Simulation summary

With DFT-PBE, we obtain for CaZnSSe (space group P3m1, trigonal) a formation energy of -1.26 eV per atom.
With DFT-PBE, we obtain for Zr2TiN3 (space group P2/m, monoclinic) (remark: doubtful) a formation energy of -1.70 eV per atom.
With r2SCAN+rVV10, we obtain for SnReSe2Te2 (space group Pm, monoclinic) a formation energy of -0.10 eV per atom.
Calculations on HfSi2GeO8 (space group P2/m, monoclinic) with MACE-MPA-0+D3(BJ) (machine-learned potential) yield a formation energy of -2.78 eV per atom.